[r²SCAN] Y3Ni4Ga4 (Immm): ρ = 6.73 g/cm^3, E_hull (compound itself excluded from the hull) = 44 meV/atom, E_coh = 4.45 eV per atom, total DOS at the Fermi energy = 0.60 per eV per atom
[r²SCAN] antiperovskite La3PbC: ρ = 7.35 g/cm^3, E_hull (compound itself excluded from the hull) = -31 meV/atom, E_coh = 5.03 eV per atom, total DOS at the Fermi energy = 0.49 per eV per atom
[r2SCAN+U] Rb2V3O8 (P4bm): ρ = 3.38 g/cm^3, E_hull (compound itself excluded from the hull) = -25 meV/atom
[r²SCAN] ordered PbZr0.4Ti0.6O3 (Cm): ρ = 7.84 g/cm^3, E_hull (compound itself excluded from the hull) = 20 meV/atom, E_coh = 5.89 eV per atom
[r²SCAN] Sc5S7 (C2/m): ρ = 3.22 g/cm^3, E_hull (compound itself excluded from the hull) = 51 meV/atom, E_coh = 5.55 eV per atom, total DOS at the Fermi energy = 0.17 per eV per atom
[r2SCAN+U] guyanaite (CrO(OH)) (Pmn21): ρ = 4.51 g/cm^3, E_hull (compound itself excluded from the hull) = -12 meV/atom; vs experiment: CrO(OH) (bracewellite, Pnma): density = 4.47 g/cm³ (single crystal)
[r²SCAN] FeIrO4 (Cmmm): ρ = 8.24 g/cm^3, E_hull (compound itself excluded from the hull) = 1 meV/atom, E_coh = 5.05 eV per atom
[r²SCAN] Pb3Sn (P-4m2): ρ = 7.62 g/cm^3, E_hull (compound itself excluded from the hull) = 155 meV/atom, E_coh = 2.77 eV per atom, total DOS at the Fermi energy = 0.20 per eV per atom
[r2SCAN+rVV10] KSbS2 (C2/c): ρ = 3.26 g/cm^3, E_hull (compound itself excluded from the hull) = -24 meV/atom, E_coh = 3.34 eV per atom; vs experiment: density = 3.26 g/cm³ (monoclinic, X-ray density)
[r²SCAN] Zr6ZnTe2 (P-62m): ρ = 7.34 g/cm^3, E_hull (compound itself excluded from the hull) = -40 meV/atom, E_coh = 5.08 eV per atom, total DOS at the Fermi energy = 0.41 per eV per atom
[r²SCAN] Bi3Te2Se (P-3m1): ρ = 7.67 g/cm^3, E_hull (compound itself excluded from the hull) = 2 meV/atom, E_coh = 2.60 eV per atom, total DOS at the Fermi energy = 0.04 per eV per atom
[r²SCAN] Sc3MgRh4 (Im-3m): ρ = 7.39 g/cm^3, E_hull (compound itself excluded from the hull) = 2 meV/atom, E_coh = 5.42 eV per atom, total DOS at the Fermi energy = 0.30 per eV per atom
[r2SCAN+rVV10] MgSnSb2 (I41/amd): ρ = 5.92 g/cm^3, E_hull (compound itself excluded from the hull) = 122 meV/atom, E_coh = 2.81 eV per atom, total DOS at the Fermi energy = 0.64 per eV per atom
[r²SCAN] MnIr2Al4 (R-3m): ρ = 8.71 g/cm^3, E_hull (compound itself excluded from the hull) = -63 meV/atom, E_coh = 5.40 eV per atom, total DOS at the Fermi energy = 0.26 per eV per atom
[r2SCAN+rVV10] chalcopyrite CuInTe2: ρ = 6.04 g/cm^3, E_coh = 3.28 eV per atom; vs experiment: density = 6.1 g/cm³ (chalcopyrite), cohesive energy = 2.78 eV per atom (mass spectrometry)
[rev-vdW-DF2] Hf3SiC2 (P63/mmc): ρ = 11.23 g/cm^3, E_hull (compound itself excluded from the hull) = 32 meV/atom, total DOS at the Fermi energy = 0.28 per eV per atom
[r²SCAN] MnCr2S4 (C2/m): ρ = 3.91 g/cm^3, E_hull (compound itself excluded from the hull) = 32 meV/atom, E_coh = 4.22 eV per atom
[r2SCAN+rVV10] BiSb3Te6 (R3m): ρ = 6.66 g/cm^3, E_hull (compound itself excluded from the hull) = -3 meV/atom, E_coh = 2.76 eV per atom
[r²SCAN] Fe-langasite Ba3Fe3SbSi2O14: ρ = 4.89 g/cm^3, E_hull (compound itself excluded from the hull) = -9 meV/atom, E_coh = 5.64 eV per atom
[r²SCAN] Y2MnCo2 (Immm): ρ = 6.18 g/cm^3, E_hull (compound itself excluded from the hull) = 57 meV/atom, E_coh = 4.27 eV per atom, total DOS at the Fermi energy = 0.50 per eV per atom
[r2SCAN+rVV10] Ba2Bi3 (Immm): ρ = 7.76 g/cm^3, E_hull (compound itself excluded from the hull) = -14 meV/atom, E_coh = 3.35 eV per atom, total DOS at the Fermi energy = 0.45 per eV per atom
[r²SCAN] ordered Ba0.5Sr0.5PbO3 (Fm-3m): ρ = 7.89 g/cm^3, E_hull (compound itself excluded from the hull) = 76 meV/atom, E_coh = 4.50 eV per atom, total DOS at the Fermi energy = 0.08 per eV per atom
[r2SCAN+rVV10] Mg3Se2S (P-3m1): ρ = 3.76 g/cm^3, E_hull (compound itself excluded from the hull) = 11 meV/atom, E_coh = 3.86 eV per atom
[r2SCAN+rVV10] NdTeF (P4/nmm): ρ = 7.28 g/cm^3, E_hull (compound itself excluded from the hull) = 35 meV/atom